{"compound": "Sn2Mo15Se19", "space_group": "#167", "system": "-2% (0001) biaxial strain", "method": "GGA-PBEsol", "lowest zone-centre optic mode frequency (negative when imaginary) [cm⁻¹]": 29.27}
{"compound": "CrLiTe2", "space_group": "#164", "method": "GGA-PBEsol", "lowest zone-centre optic mode frequency (negative when imaginary) [cm⁻¹]": 114.1}
{"compound": "Sc2Mg3O6", "space_group": "#160", "method": "SevenNet-l3i5 (machine-learned potential)", "lowest zone-centre optic mode frequency (negative when imaginary) [cm⁻¹]": 78.42}
{"compound": "ScTeCl", "space_group": "#59", "method": "optPBE-vdW", "lowest zone-centre optic mode frequency (negative when imaginary) [cm⁻¹]": 54.22}
{"compound": "NbLa2LiO6", "space_group": "#146", "method": "MACE-MPA-0 (machine-learned potential)", "lowest zone-centre optic mode frequency (negative when imaginary) [cm⁻¹]": 91.00}
{"compound": "Cr7S8", "space_group": "#12", "method": "MACE-MPA-0 (machine-learned potential)", "remark": "not the ground state", "lowest zone-centre optic mode frequency (negative when imaginary) [cm⁻¹]": 78.71}
{"compound": "AuSc2", "space_group": "#139", "method": "PET-OMat-S (machine-learned potential)", "lowest zone-centre optic mode frequency (negative when imaginary) [cm⁻¹]": 109.2}
{"compound": "In2Au6Ge", "space_group": "#12", "method": "r²SCAN", "lowest zone-centre optic mode frequency (negative when imaginary) [cm⁻¹]": -38.08}
{"compound": "C17Fe5PdO16", "space_group": "#2", "method": "PET-OMat-S+D3(BJ) (machine-learned potential)", "lowest zone-centre optic mode frequency (negative when imaginary) [cm⁻¹]": 16.84}
{"compound": "ordered HfGe0.5Si0.5O4", "space_group": "#115", "system": "+1.5% (001) biaxial strain", "method": "GGA-PBEsol", "remark": "doubtful", "lowest zone-centre optic mode frequency (negative when imaginary) [cm⁻¹]": -138.4}
{"compound": "Sc2Rh4ZnPb", "space_group": "R-3m", "method": "PET-OMat-S (machine-learned potential)", "lowest zone-centre optic mode frequency (negative when imaginary) [cm⁻¹]": 93.27}
{"compound": "GaNbTiHf", "space_group": "#99", "method": "GGA-PBEsol", "lowest zone-centre optic mode frequency (negative when imaginary) [cm⁻¹]": 132.2}